First-principles data

crystal; space group; theory; isotropic Eliashberg Tc [K]
Ta3MoMn4; Im-3m; isotropic Eliashberg theory in PBEsol; 0.0
intermetallic Ti3Nb2Mn6Al; P-3m1; isotropic Eliashberg theory in PBEsol; 4.9
CoPd2Te2; C2; isotropic Eliashberg theory in PBEsol; 0.2
Ti4CN3; Pm-3m; isotropic Eliashberg theory in PBEsol; 3.6